Simulation summary

Sc$_{2}$N (No. 141), (001)-oriented surface, d$_{slab}$ = 11.8 Å
functional: LDA
D(E) averaged from about 0.2 eV below to about 0.2 eV above E$_{F}$: 0.990 states/eV per atom

La$_{2}$Y$_{3}$ScTe$_{6}$ (No. 12), Bi$_{\mathrm{Y}}$ defect (site 2 of 2), 11.1% Bi doping
functional: HSE03
D(E) averaged from about 0.4 eV below to about 0.4 eV above E$_{F}$: 0.503 states/eV per atom

BiSb$_{5}$Se$_{6}$Te$_{3}$ (No. 1), neutral V$_{\mathrm{Sb}}$ defect (site 1 of 5), supercell size: 30 atoms, reference: pure elements
functional: rVV10
ΔE$_{f}$: 1.84 eV

NbTe2, In substituting for Nb in a sheet, 1 in 12
functional: r²SCAN
substitution energy: 1.90 eV

PtNi$_{3}$ (No. 166), (10$\bar{1}$0)-oriented surface, d$_{slab}$ = 6.0 Å
functional: r²SCAN
nearest-neighbor distance averaged over all atoms: 2.428 angstrom
height difference between the highest and lowest nuclei in the film: 5.968 angstrom
shortest interatomic contact: 2.351 angstrom

VPt2Se4Te2 (C2/m), neutral Te vacancy, 27-atom cell
functional: r²SCAN+D3(BJ)
mean outward relaxation of the nearest neighbours around the defect: 0.170 angstrom
displacement d$_{max}$ of the most displaced host atom: 0.335 angstrom

lithium niobate-type MgTiO$_{3}$, Mn$_{\mathrm{Ti}}$ defect, 12.5% Mn doping
functional: PBEsol+DMFT
maximum dynamically screened moment of a d shell in the paramagnetic state: 2.960 μ_B
largest equal-time local magnetic moment of any d shell: 3.160 μ_B

NbRhPtCu (No. 119), (100)-oriented surface, d$_{slab}$ = 7.8 Å
functional: LDA
D(E) averaged from about 0.2 eV below to about 0.2 eV above E$_{F}$: 1.036 states/eV per atom

Mg$_{6}$ZnGa (No. 12), neutral Mg$_{\mathrm{Zn}}$ defect, 32 atoms per supercell
functional: mBEEF
D(E) averaged from about 0.4 eV below to about 0.4 eV above E$_{F}$: 0.375 states/eV per atom

Y$_{4}$PdGa$_{12}$ (No. 229), Sc$_{\mathrm{Y}}$ defect, 25% Sc doping
functional: r²SCAN
D(E) averaged from about 0.4 eV below to about 0.4 eV above E$_{F}$: 0.255 states/eV per atom

FeCo3Ga2 (P4/mmm), (110) surface, 6.0 Å film
functional: PBEsol
theoretical band-gap energy: 0.00 eV

gupeiite (Fe$_{3}$Si)
functional: PBEsol+DMFT
maximum dynamically screened moment of a d shell in the paramagnetic state: 2.304 μ_B
largest equal-time local magnetic moment of any d shell: 2.580 μ_B

Pd$_{2}$F$_{5}$ (No. 2), Cl$_{\mathrm{F}}$ defect (site 2 of 3), 1 in every 20 substituted
functional: BEEF-vdW
D(E) averaged from about 0.4 eV below to about 0.4 eV above E$_{F}$: 0.493 states/eV per atom

Ca$_{2}$SiS$_{4}$ (No. 70), Ag$_{\mathrm{Ca}}$ defect, 1 in every 8 substituted
functional: MS0
total magnetic moment per cell: 0.999 μ_B
largest on-site spin moment: 0.252 μ_B

Pd$_{3}$Zn$_{2}$O$_{8}$ (No. 12), (100)-oriented surface, d$_{slab}$ = 9.4 Å
functional: HSE06
ionisation energy: 7.82 eV

Sr$_{2}$CuGe$_{2}$O$_{7}$ (No. 113), (100)-oriented surface, d$_{slab}$ = 4.1 Å
functional: SOGGA
conduction band minimum below the vacuum level: 4.00 eV